When Li3VF6 (space group P21/c) is calculated with PBE+U, the a-axis lattice constant is 5.131 Å, the cell length b is 5.134 Å, the lattice parameter c is 9.513 Å and the lattice angle β of the conventional cell is 122.5 deg. We ran PBEsol on orthorhombic In₂GaAlSbAs₃ (space group Pmm2) (uniaxial strain ∥ [010]: -1%) and found that its a-axis lattice constant is 4.239 Å, its cell length b is 8.369 Å, its lattice parameter c is 6.005 Å, its volumetric mass density is 5.244 g/cm³, its mean nearest-neighbour (NN) spacing is 2.537 Å and its min. Sb–1NN distance is 2.612 Å. We ran PBEsol on orthorhombic GeSi₂O₆ (space group C222) (6 GPa) and found that its a-axis lattice constant is 5.098 Å, its cell length b is 8.796 Å, its lattice parameter c is 5.668 Å, its volumetric mass density is 2.937 g/cm³, its mean nearest-neighbour (NN) spacing is 1.625 Å and its min. Si–1NN distance is 1.606 Å. We ran PBEsol on monoclinic MnCr₂S₄ (space group C2/m) (uniaxial strain ∥ [010]: +1.2%) and found that its a-axis lattice constant is 12.39 Å, its cell length b is 3.452 Å, its lattice parameter c is 5.916 Å, its volumetric mass density is 4.284 g/cm³, its mean nearest-neighbour (NN) spacing is 2.350 Å and its min. Mn–1NN distance is 2.415 Å. When orthorhombic TlNiO₃ (space group Pnma) is calculated with PBE+U, the a-axis lattice constant is 5.458 Å, the cell length b is 7.788 Å and the lattice parameter c is 5.311 Å. We ran PBE on rhombohedral MgSiO₃ (space group R32) (uniaxial strain ∥ [1-100]: -1.2%) and found that its a-axis lattice constant is 4.856 Å, its lattice parameter c is 12.92 Å, its volumetric mass density is 3.758 g/cm³, its mean nearest-neighbour (NN) spacing is 1.848 Å, its min. Si–1NN distance is 1.810 Å and its maximum distance from Si to its first-shell neighbors is 1.844 Å. As measured, unstrained MgSiO3 (enstatite, Pbca) has a density of 3.25 g/cm³ (natural gem material, typical value). When orthorhombic GaAl₂B₃N₆ (space group Amm2) (4 GPa) is calculated with PBE+D3(BJ), the a-axis lattice constant is 5.757 Å, the cell length b is 2.885 Å, the lattice parameter c is 14.97 Å, the volumetric mass density is 3.207 g/cm³, the mean nearest-neighbour (NN) spacing is 1.660 Å and the min. B–1NN distance is 1.662 Å. We ran PBEsol on tetragonal SrCaTi₂O₆ (space group I-42m) ((001) biaxial strain, ε = -4.5%) and found that its a-axis lattice constant is 5.164 Å, its lattice parameter c is 8.082 Å, its volumetric mass density is 4.922 g/cm³, its mean nearest-neighbour (NN) spacing is 2.024 Å, its min. O–1NN distance is 1.886 Å and its maximum distance from O to its first-shell neighbors is 2.020 Å. When monoclinic ZnTiWO₆ (space group Cm) (uniaxial strain ∥ [100]: +2%) is calculated with LDA, the a-axis lattice constant is 9.686 Å, the cell length b is 3.682 Å, the lattice parameter c is 6.351 Å, the volumetric mass density is 6.357 g/cm³, the mean nearest-neighbour (NN) spacing is 1.824 Å and the min. O–1NN distance is 1.753 Å. When hexagonal Hf₂Co₁₂P₇ (space group P-6) (without spin polarization) is calculated with PBEsol, the a-axis lattice constant is 8.803 Å, the lattice parameter c is 3.477 Å, the volumetric mass density is 9.116 g/cm³ and the mean nearest-neighbour (NN) spacing is 2.210 Å. When tetragonal TiSiN (space group I4₁md) is calculated with PBE, the a-axis lattice constant is 4.239 Å, the lattice parameter c is 7.629 Å, the volumetric mass density is 4.360 g/cm³, the mean nearest-neighbour (NN) spacing is 1.954 Å, the min. N–1NN distance is 1.883 Å and the maximum distance from N to its first-shell neighbors is 2.128 Å. We ran PBEsol on B11 ZrAg (space group P4/nmm) and found that its a-axis lattice constant is 3.445 Å, its lattice parameter c is 6.531 Å, its volumetric mass density is 8.529 g/cm³, its mean nearest-neighbour (NN) spacing is 2.877 Å and its shortest distance between silver and a neighbouring atom is 2.849 Å. As measured, it has a = 3.47 Å (TiCu type (B11)). When rhombohedral ordered Sc₀.₅In₀.₅N (space group R-3m) is calculated with PBE, the a-axis lattice constant is 3.286 Å, the lattice parameter c is 15.77 Å, the volumetric mass density is 6.347 g/cm³, the mean nearest-neighbour (NN) spacing is 2.288 Å, the min. N–1NN distance is 2.268 Å and the maximum distance from N to its first-shell neighbors is 2.348 Å. When tetragonal ordered Cs₀.₅Rb₀.₅Cl (space group P4/mmm) ((001) biaxial strain, ε = +1%) is calculated with PBE, the a-axis lattice constant is 4.144 Å, the lattice parameter c is 8.198 Å, the volumetric mass density is 3.413 g/cm³, the mean nearest-neighbour (NN) spacing is 3.553 Å, the min. Cl–1NN distance is 3.531 Å and the maximum distance from Cl to its first-shell neighbors is 4.259 Å. We ran PBE on rhombohedral Zn₂SnGeO₆ (space group R3) ((0001) biaxial strain, ε = -1.5%) and found that its a-axis lattice constant is 5.137 Å, its lattice parameter c is 13.94 Å, its volumetric mass density is 6.540 g/cm³, its mean nearest-neighbour (NN) spacing is 1.952 Å, its min. Zn–1NN distance is 1.983 Å and its maximum distance from Zn to its first-shell neighbors is 1.999 Å. We ran PBEsol on MnNi3O4 (space group P2/m) (+2% biaxial strain in the (001) plane) and found that its a-axis lattice constant is 3.034 Å, its cell length b is 5.989 Å, its lattice parameter c is 4.091 Å, its volumetric mass density is 6.591 g/cm³, its mean nearest-neighbour (NN) spacing is 2.046 Å and its min. O–1NN distance is 2.046 Å.